Computed values

Compound & Theory & Valence offset (film less substrate) [eV] & Conduction offset (film less substrate) [eV] \\
\hline
WS$_{2}$(0001) deposited on GaAsO$_{4}$(0001) & r2SCAN+rVV10 with HSE06 band edges & 3.25 & -0.56 \\